Formula; Functional; Remark; Thermochemical threshold at 0 K [eV]
gas-phase dissociative ionization e⁻ + Mo(NtBu)2(NH2) → Mo(NtBu)2⁺ + NH2 + 2 e⁻; ωB97M-V//ωB97X-D3(BJ); not checked against measurements; 10.33
reaction SnF2(NH2)2(g) + e⁻ → SnF2(NH2)⁻(g) + NH2(g); B2GP-PLYP-D3(BJ)//ωB97X-D3(BJ); not checked against measurements; -0.20